Computed values

[r2SCAN meta-GGA] amorphous InGaZnO4, O atom (neighbours Ga at 1.81 Å (which has 4 O), Zn at 1.92 Å (4 O), Zn at 2.04 Å (5 O); 2.57 Å from the defect) at interstitial H (charge 0; as H on metal; nearest metals Zn at 1.7 Å, In at 2.2 Å, Ga at 2.7 Å, Ga at 3.1 Å and Ga at 3.2 Å) (remark: a learned potential made the glass; the structure isn't a minimum in HSE06; this form is never the stable one in HSE06): site-projected s spin magnetisation (PAW sphere) = 0.002 electrons, p-orbital spin population in the atom's PAW sphere = 0.121 electrons
[r2SCAN+rVV10] bare Mo(110), bis(ethylcyclopentadienyl)ruthenium adsorbed on a full inhibitor layer of pyridine (bound by pyridine → C5H4N* + ½ H2; 4.6 per nm²), less one molecule per cell,, 1.54 nm² cell (remark: not checked against measurements): ΔE_ads for the molecularly adsorbed state (negative = stable) = -0.86 eV
[LAK + Boltzmann transport] Si-terminated fluorite NiSi2(111) with one adsorbed Ni atom per cell, cut with its top layer 0.78 Å above the next (Ni) layer, 151 Å² surface cell (remark: the same calculation in r2SCAN missed its lab check on pure metals): 1 − p, with p the Fuchs specularity parameter (0 for specular reflection) = 0.553, thickness-normalized surface resistivity contribution, Δρ·t per surface, thick film = 17.33 μΩ cm nm, non-specular (diffuse) scattering cross section per defect = 6.5 Å², increase in ρt over the clean surface, normalized to 1 defect per nm² = 2.02 μΩ cm nm
[optB86b-vdW] bilayer of GaSe-type In2SSe (S-In-In-Se from the bottom) on InSe midway between AbbA BccB and AbbA CaaC stacking, stacking notation starts at the bottom, capitals mark anions, common in-plane lattice imposed on the layers (remark: not checked against measurements; sensitive to the choice of valence shells): E − E(AbbA BccB) = 21.93 meV per unit cell, interlayer gap Δz between the interfacial atomic planes = 3.102 Å
[HSE06 hybrid DFT] α-quartz silicon dioxide, Hg replacing Si, most stable geometry for each charge state (remark: it may have changed its form; not checked against measurements): change in defect formation energy at +2% biaxial strain in the (001) plane for charge state -2, with the Fermi level at the VBM = -305 meV
[rev-vdW-DF2] Al(CH3)I2 adsorbed on Al-terminated Al3Ti(110) (remark: some starts fell apart, so it may be short-lived): adsorption zero-point energy difference, adsorbed minus free state = 0 eV, net QTAIM charge on the adsorbate = -1.01 e, work function change upon adsorption at one adsorbate per 1.4 nm² = 0.37 eV, largest harmonic frequency of the adsorbed species = 3014 cm^-1
[r2SCAN+rVV10 with HSE06 band edges] In3AlAs4 (#215), Ni replacing Al, alloy with an ordered atomic arrangement (remark: this method missed its lab check): highest stable charge state = 0.00 e, lowest stable net charge = -1 e
[r2SCAN meta-GGA] chlorine-containing Σ75 asymmetric boundary (3 -4 0)/(2 -11 10) (52.2° misorientation) in NiAl (CsCl type), lowest-energy structure located, 3.25 solutes per nm² (remark: the solute changed the boundary's structure; a lower structure may exist): minimum Cl-Al distance = 2.23 Å, average Voronoi volume per Cl solute atom = 20.2 Å3